CdZn5S5Se in P3m1, trigonal, under biaxial strain of -0.8% in the (10-10) plane / PBEsol+D3(BJ) / calculated bandgap energy: 1.3 eV
PbTiO3, 2D sheet / PBEsol+U (remark: doubtful) / electron affinity (EA): 1.8 eV